DFT (r2SCAN) gives LaIn3 (space group I4/mmm) a C_abs/V of a small sphere in water (400–700 nm) of 17 μm²/μm³ and a C_abs/V of a small sphere in water (700–1350 nm) of 3.5 μm²/μm³. DFT (r2SCAN) predicts that TaPt3 (space group Pmmn, no. 59) has a C11 of 455 GPa, a C12 of 183 GPa, a C13 of 212 GPa, a C22 of 482 GPa, a C23 of 193 GPa and a C33 of 446 GPa. r²SCAN+U gives CuO (copper(II) oxide) (space group C2/m, no. 12) an electric field gradient Vzz at O of -1.00 ×10²¹ V/m², an electric field gradient asymmetry η at the oxygen nucleus of 0.76, an O NQCC (absolute value) of 0.618 MHz and a highest O NQR frequency of 0.170 MHz. DFT (r2SCAN) predicts that SrAg2Si2 (space group I4/mmm, no. 139) (remark: metallic, and in good metals electrons carry most of the heat) has an electronic thermal conductivity from the Wiedemann–Franz law at 300 K of 72 W/mK, a ratio of bulk modulus to shear modulus of 1.67, a P-wave velocity VP of 4.86 km/s, a transverse acoustic velocity of 2.81 km/s, an average acoustic velocity of 3.11 km/s, a TD of 340 K and an amorphous limit of the lattice thermal conductivity of 0.79 W/mK.